Computed values

r2SCAN gives ThNb3O9 (space group P21/m) a thorium 6d occupation number per atom of 1.3, a thorium 6d band centre (filled states only, Fermi level at zero) of -6.52 eV, a thorium 5f occupation number per atom of 0.6, a thorium 5f band centre (filled states only, Fermi level at zero) of -5.34 eV, a niobium 4d occupation number per atom of 2.6 and a niobium 4d band centre (filled states only, Fermi level at zero) of -6.37 eV.
r2SCAN gives Au7Pd5Ba (space group Imm2, orthorhombic) a barium 5p occupation number per atom of 6.0, a barium 5p band centre (filled states only, Fermi level at zero) of -12.94 eV, a palladium 4d occupation number per atom of 9.4, a palladium 4d band centre (filled states only, Fermi level at zero) of -2.30 eV, a gold 5d occupation number per atom of 9.8 and a gold 5d band centre (filled states only, Fermi level at zero) of -3.95 eV.
r2SCAN predicts that CuTiBaAs2 (space group I-4m2, tetragonal) has an arsenic 4s occupation number per atom of 1.7, an arsenic 4s band centre (filled states only, Fermi level at zero) of -11.55 eV, an arsenic 4p occupation number per atom of 4.3 and an arsenic 4p band centre (filled states only, Fermi level at zero) of -3.52 eV.
r2SCAN predicts that BiPd4As2 (space group P42/mnm, tetragonal) has a palladium 4d occupation number per atom of 9.2, a palladium 4d band centre (filled states only, Fermi level at zero) of -3.15 eV, a bismuth 6s occupation number per atom of 1.9, a bismuth 6s band centre (filled states only, Fermi level at zero) of -10.82 eV, a bismuth 6p occupation number per atom of 2.7 and a bismuth 6p band centre (filled states only, Fermi level at zero) of -3.92 eV.
r2SCAN gives GaLi3F6 (space group Pna21, orthorhombic) a gallium 4s occupation number per atom of 0.4, a Ga 4s-band center vs. VBM (occupied states) of -4.60 eV, a gallium 4p occupation number per atom of 0.6, a Ga 4p-band center vs. VBM (occupied states) of -2.77 eV, a fluorine 2p occupation number per atom of 5.7 and a F 2p-band center vs. VBM (occupied states) of -1.29 eV.
r2SCAN predicts that PbCs2O3 (space group Cmcm, orthorhombic) has a cesium 5p occupation number per atom of 5.9, a Cs 5p-band center vs. VBM (occupied states) of -7.17 eV, a lead 6s occupation number per atom of 1.0, a Pb 6s-band center vs. VBM (occupied states) of -6.14 eV, a lead 6p occupation number per atom of 1.0 and a Pb 6p-band center vs. VBM (occupied states) of -2.30 eV.
r2SCAN+rVV10 gives In2PbBaI6 (space group R3, rhombohedral) a barium 5p occupation number per atom of 6.0, a Ba 5p-band center vs. VBM (occupied states) of -13.32 eV, a lead 6s occupation number per atom of 2.0, a Pb 6s-band center vs. VBM (occupied states) of -7.67 eV, a lead 6p occupation number per atom of 1.5 and an indium 5s occupation number per atom of 2.0.
r2SCAN predicts that PtCoLa2 (space group Amm2, orthorhombic) has a platinum 5d occupation number per atom of 8.9 and a platinum 5d band centre (filled states only, Fermi level at zero) of -3.49 eV.
r2SCAN+rVV10 gives V5KTe8 (space group C2/m, monoclinic) a tellurium 5p occupation number per atom of 4.5 and a tellurium 5p band centre (filled states only, Fermi level at zero) of -3.00 eV.
r2SCAN predicts that Ga6AgY (space group P4/mmm, tetragonal) has a gallium 4p occupation number per atom of 2.2 and a gallium 4p band centre (filled states only, Fermi level at zero) of -3.95 eV.
r2SCAN gives In5Pd6Mn (space group Cmmm, orthorhombic) an indium 5p occupation number per atom of 2.2 and an indium 5p band centre (filled states only, Fermi level at zero) of -3.78 eV.
r2SCAN predicts that Al2AgSc (space group P4/mmm, tetragonal) has a scandium 3d occupation number per atom of 2.1, a scandium 3d band centre (filled states only, Fermi level at zero) of -1.67 eV, a silver 4d occupation number per atom of 9.7, a silver 4d band centre (filled states only, Fermi level at zero) of -5.42 eV, an aluminum 3p occupation number per atom of 2.4 and an aluminum 3p band centre (filled states only, Fermi level at zero) of -2.98 eV.
r2SCAN+rVV10 gives C18H16BrNO4 (space group P21, monoclinic) a carbon 2p occupation number per atom of 2.7, a C 2p-band center vs. VBM (occupied states) of -4.83 eV, a hydrogen 1s occupation number per atom of 0.7, a H 1s-band center vs. VBM (occupied states) of -5.46 eV, an oxygen 2p occupation number per atom of 4.5 and an O 2p-band center vs. VBM (occupied states) of -3.89 eV.
r2SCAN+U predicts that Tl2HgNpBr6 (space group R3) has a neptunium 5f occupation number per atom of 3.8, a Np 5f-band center vs. VBM (occupied states) of -1.43 eV, a bromine 4p occupation number per atom of 5.3 and a Br 4p-band center vs. VBM (occupied states) of -1.72 eV.
r2SCAN gives CsHS2O6F2 (space group C2/c, monoclinic) an oxygen 2p occupation number per atom of 4.8, an O 2p-band center vs. VBM (occupied states) of -2.54 eV, a fluorine 2p occupation number per atom of 5.4 and a F 2p-band center vs. VBM (occupied states) of -4.62 eV.
r2SCAN predicts that VSbO5 (space group C2/c, monoclinic) has a vanadium 3d occupation number per atom of 2.9, a V 3d-band center vs. VBM (occupied states) of -3.38 eV, an antimony 5s occupation number per atom of 0.6, a Sb 5s-band center vs. VBM (occupied states) of -8.12 eV, an antimony 5p occupation number per atom of 1.0 and a Sb 5p-band center vs. VBM (occupied states) of -4.80 eV.
r2SCAN+rVV10 predicts that La6SbAs2P3 (space group C2/m, monoclinic) has a lanthanum 5d occupation number per atom of 1.9, a lanthanum 4f occupation number per atom of 0.2, a lanthanum 4f band centre (filled states only, Fermi level at zero) of -1.20 eV, an antimony 5s occupation number per atom of 1.5, an antimony 5s band centre (filled states only, Fermi level at zero) of -8.20 eV and an antimony 5p occupation number per atom of 3.8.
r2SCAN+rVV10 predicts that AgBaSbSe3 (space group C2/c, monoclinic) has a silver 4d occupation number per atom of 9.8, an Ag 4d-band center vs. VBM (occupied states) of -3.65 eV, a barium 5p occupation number per atom of 6.0, a Ba 5p-band center vs. VBM (occupied states) of -12.92 eV, an antimony 5s occupation number per atom of 1.8 and a Sb 5s-band center vs. VBM (occupied states) of -8.97 eV.
r2SCAN predicts that Ga3AuSc6 (space group P21/m, monoclinic) has a scandium 3d occupation number per atom of 1.9, a scandium 3d band centre (filled states only, Fermi level at zero) of -1.60 eV, a gold 5d occupation number per atom of 9.5, a gold 5d band centre (filled states only, Fermi level at zero) of -5.37 eV, a gallium 4s occupation number per atom of 1.3 and a gallium 4s band centre (filled states only, Fermi level at zero) of -6.46 eV.
r2SCAN predicts that Mg2CuSi2 (space group C2/m) has a copper 3d occupation number per atom of 9.7, a copper 3d band centre (filled states only, Fermi level at zero) of -4.07 eV, a silicon 3p occupation number per atom of 3.8 and a silicon 3p band centre (filled states only, Fermi level at zero) of -3.50 eV.
r2SCAN predicts that RbClF2 (space group P63/mmc, hexagonal) has a rubidium 4p occupation number per atom of 6.0, a Rb 4p-band center vs. VBM (occupied states) of -7.94 eV, a chlorine 3p occupation number per atom of 4.6, a Cl 3p-band center vs. VBM (occupied states) of -1.63 eV, a fluorine 2p occupation number per atom of 5.5 and a F 2p-band center vs. VBM (occupied states) of -2.59 eV.
r2SCAN+rVV10 gives Cs2PbMgI6 (space group Fm-3m) a cesium 5p occupation number per atom of 6.0, a Cs 5p-band center vs. VBM (occupied states) of -7.50 eV, a lead 6s occupation number per atom of 2.0, a Pb 6s-band center vs. VBM (occupied states) of -6.71 eV, a lead 6p occupation number per atom of 1.6 and an iodine 5p occupation number per atom of 5.6.
r2SCAN+rVV10 gives SnBa4TeBr2 (space group P2/m, monoclinic) a barium 5p occupation number per atom of 6.0, a barium 5p band centre (filled states only, Fermi level at zero) of -14.43 eV, a tin 5s occupation number per atom of 1.7, a tin 5s band centre (filled states only, Fermi level at zero) of -6.08 eV, a tin 5p occupation number per atom of 4.5 and a tin 5p band centre (filled states only, Fermi level at zero) of -0.62 eV.
r2SCAN predicts that Ga2Zr5Si2 (space group Cmce, orthorhombic) has a silicon 3p occupation number per atom of 2.9 and a silicon 3p band centre (filled states only, Fermi level at zero) of -3.03 eV.
r2SCAN gives Tl2Ti2O5 (space group C2/m) an oxygen 2p occupation number per atom of 4.9 and an O 2p-band center vs. VBM (occupied states) of -2.31 eV.
r2SCAN predicts that Ga2Pd5Y (space group I4/mmm, tetragonal) has an yttrium 4d occupation number per atom of 1.9, an yttrium 4d band centre (filled states only, Fermi level at zero) of -2.86 eV, a palladium 4d occupation number per atom of 9.3, a palladium 4d band centre (filled states only, Fermi level at zero) of -3.28 eV, a gallium 4s occupation number per atom of 1.0 and a gallium 4s band centre (filled states only, Fermi level at zero) of -7.52 eV.
r2SCAN predicts that UNa2O4 (space group Pbam, orthorhombic) has a uranium 6d occupation number per atom of 1.7, a U 6d-band center vs. VBM (occupied states) of -3.35 eV, a uranium 5f occupation number per atom of 2.5, a U 5f-band center vs. VBM (occupied states) of -1.90 eV, an oxygen 2p occupation number per atom of 4.7 and an O 2p-band center vs. VBM (occupied states) of -2.23 eV.
r2SCAN+rVV10 gives C17H19N (space group P-1, triclinic) a carbon 2p occupation number per atom of 2.9, a C 2p-band center vs. VBM (occupied states) of -4.65 eV, a hydrogen 1s occupation number per atom of 0.7, a H 1s-band center vs. VBM (occupied states) of -5.44 eV, a nitrogen 2p occupation number per atom of 3.9 and a N 2p-band center vs. VBM (occupied states) of -3.86 eV.
r2SCAN predicts that Zn5Au4Y2 (space group Fmmm, orthorhombic) has an yttrium 4d occupation number per atom of 2.4, an yttrium 4d band centre (filled states only, Fermi level at zero) of -2.55 eV, a gold 5d occupation number per atom of 9.7, a gold 5d band centre (filled states only, Fermi level at zero) of -5.17 eV, a zinc 3d occupation number per atom of 10 and a zinc 3d band centre (filled states only, Fermi level at zero) of -7.60 eV.
r2SCAN gives RbSeO2Cl (space group P21/m, monoclinic) an oxygen 2p occupation number per atom of 4.8 and an O 2p-band center vs. VBM (occupied states) of -2.31 eV.
r2SCAN+rVV10 predicts that ZrPuLiSe4 (space group Imma, orthorhombic) has a plutonium 6d occupation number per atom of 2.1, a plutonium 5f occupation number per atom of 5.3, a plutonium 5f band centre (filled states only, Fermi level at zero) of -0.98 eV, a zirconium 4d occupation number per atom of 2.6, a selenium 4p occupation number per atom of 4.6 and a selenium 4p band centre (filled states only, Fermi level at zero) of -3.09 eV.
r2SCAN+rVV10 gives C10H13BrO2 (space group P21, monoclinic) a carbon 2p occupation number per atom of 2.8, a C 2p-band center vs. VBM (occupied states) of -4.74 eV, a hydrogen 1s occupation number per atom of 0.7, a H 1s-band center vs. VBM (occupied states) of -5.27 eV, an oxygen 2p occupation number per atom of 4.5 and an O 2p-band center vs. VBM (occupied states) of -3.21 eV.